First-principles data

the reaction Ni(Me-amd)* + H* → Ni* + HMe-amd* on Al/Ni-terminated NiAl(110), HMe-amd: N,N'-dimethylacetamidine, Me-amd: N,N'-dimethylacetamidinate; r²SCAN+rVV10//rev-vdW-DF2 (remark: this method puts whole depositions too far uphill); energy change of the surface reaction, each species adsorbed on its own: 0.64 eV
Al,Ge-codoped polar orthorhombic (Pca2_1) Hf0.5Zr0.5O2 with Al on 6.25% and Ge on 3.12% of the cation sites and compensating vacancies on 1.56% of the O sites, at zero stress, single quasirandom Zr15Hf14Al2GeO63 supercell without domain walls, tensor axes: 1 long axis, 3 along P (P = 0 in fluorite); HSE06 hybrid DFT (remark: not checked against measurements; the polar phase is strongly distorted); stiffness coefficient C11: 267 GPa; stiffness coefficient C22: 393 GPa; stiffness coefficient C33: 397 GPa; stiffness coefficient C23: 133 GPa; stiffness coefficient C13: 74 GPa; stiffness coefficient C12: 111 GPa
lutetium-doped wurtzite GaN (16.7% of cation sites), (0001) layer biaxially strained by +3%, one Ga40Lu8N48 quasirandom cell, no configurational averaging; r2SCAN meta-GGA (remark: not checked against measurements); piezoelectric coupling coefficient kt^2: 10.8 %
elementary step CHCCCHCHC* → CCHCHCCC* + H* at the Al/Ir-terminated (110) surface of IrAl; optB88-vdW//rev-vdW-DF2 (remark: the same calculation in rev-vdW-DF2 missed its lab check); forward activation barrier from the adsorbed reactant: 0.90 eV
In-Ga-O in the amorphous phase (In:Ga at. ratio 2:1), In atom (bonded to 4 O at 2.04 to 2.16 Å), defect-free, melt-quenched sample 2; r²SCAN with semicore states (remark: such values missed their lab check, which had only other elements; a learned potential made the glass); C_Q (e²qQ/h) of ¹¹⁵In: 283 MHz
H-terminated Si(111) (one H per surface Si atom), band of the C-H stretch of CH2 bonded to C and N (the higher in wavenumber of 2 such; 3 modes per cell) at the reacting site after the step Si-H* + Hf(NEtMe)4 → Si-Hf(NEtMe)3* + HNEtMe, cell area 1.2 nm²; rev-vdW-DF2 (remark: the product may have lower forms); intensity-weighted mean harmonic frequency: 2965 cm^-1
2H-WSe2 (P63/mmc), hafnium on the tungsten site, chemical potentials referenced to the elemental phases; HSE06 hybrid DFT (remark: a hybrid suits this metal reservoir poorly; not checked against measurements); midgap formation energy: -1.43 eV; most stable charge state with the Fermi level at midgap: -1 e; defect formation energy ΔHD,q (q = -1, EF = EV): -0.68 eV; defect formation energy ΔHD,q (q = -2, EF = EV): 0.09 eV
clean Mo(110), full inhibitor layer of CF3C2H4SH (bound by CF3C2H4SH → C3H4SF3* + ½ H2), 1.54 nm² surface unit cell, packing density 5.9 molecules/nm²; r²SCAN+rVV10 (remark: its electronic state is in doubt); largest pinhole diameter after desorption of the least strongly bound molecule: 2.5 Å; fractional surface coverage by the molecules' van der Waals spheres: 1; maximum pinhole diameter: 0.1 Å; average height of each molecule's highest atom above the surface: 6.9 Å